DFT results

According to optB88-vdW//r2SCAN+rVV10, the reaction Ru(acac)2* + H2 → RuH(acac)* + Hacac on amorphous Si3N4 with 4.3 NH2 and 4.3 NH per nm², carrying the product of N-H* + Ru(acac)3 → N-Ru(acac)2* + Hacac (2.33 nm² supercell) (remark: not checked against measurements; a higher saddle may lie on the way; an approximate top, which may be no true saddle; its edge-sharing tetrahedra may be unusually reactive; one patch of a glass that a learned potential made; the slab has a lower form) has an activation barrier (from the adsorbed state) of 1.26 eV and a transition-state energy (relative to the separated reactants) of 1.15 eV.
At the transition-state theory on r2SCAN+rVV10 level, tetrakis(dimethylamido)hafnium adsorbed on a full inhibitor layer of pinacolborane (bound by HBpin + H* → BC6H12O2* + H2; 3.3 per nm²) on amorphous HfO2 with 6.7 OH per 100 Å² of surface (1.19 nm² supercell, gas pressure 10 Pa) (remark: not checked against measurements; one patch of a glass that a learned potential made; with estimated vibrations) shows a log10 of the equilibrium fractional coverage by the intact molecule, ignoring reactions (250 °C) of -9.6.